{"compound": "Ta3S2(010)", "space_group": "Aem2", "method": "r2SCAN+rVV10", "WF [eV]": 4.94}
{"compound": "Ta10Ge6Si(10-10)", "space_group": "P-31m", "method": "r²SCAN", "WF [eV]": 4.69}
{"compound": "C15 HfW2(331)", "space_group": "Fd-3m", "method": "GGA-PBEsol", "WF [eV]": 3.90}
{"compound": "CrMnSi2(100)", "space_group": "P2_1", "method": "r2SCAN+rVV10", "WF [eV]": 4.34}
{"compound": "Fe2CoSn(001)", "space_group": "Cmcm", "method": "r²SCAN", "WF [eV]": 4.50}
{"compound": "Ba2O", "space_group": "P-3m1", "system": "(11-21) surface", "method": "r2SCAN+rVV10", "WF [eV]": 2.47}
{"compound": "Ta3AlC(011)", "space_group": "Cmcm", "method": "r²SCAN", "WF [eV]": 4.17}
{"compound": "Sc8ThGe2S8", "space_group": "Cmcm", "system": "(130) surface", "method": "r²SCAN", "WF [eV]": 3.15}
{"compound": "RePt2", "space_group": "Immm", "system": "(110) surface", "method": "r²SCAN", "WF [eV]": 5.50}
{"compound": "Ag3Au6Zn(11-3)", "space_group": "P2_1/m", "method": "r²SCAN", "WF [eV]": 4.85}
{"compound": "AgNi4O8(321)", "space_group": "I4/m", "method": "r²SCAN", "WF [eV]": 6.11}
{"compound": "hcp Ir(0001)", "space_group": "P6_3/mmc", "method": "r²SCAN", "WF [eV]": 5.62, "measured": "Ir (phase not stated): work function 5.4 eV (Richardson work function, thermionic emission)"}